F8 Hf1 Sn2 in C2/m by DFT-HSE06 (remark: doubtful: it includes the strain energy of another functional's geometry) → E_f -3.05 eV/atom
Cl3 In1, yttrium-for-indium substitution (Y(In)) in a sheet, 1 in 8 by HSE03 → theoretical largest energy gap near the Fermi level 5.144 eV, theoretical HOMO-LUMO energy gap ΔE_HL 5.144 eV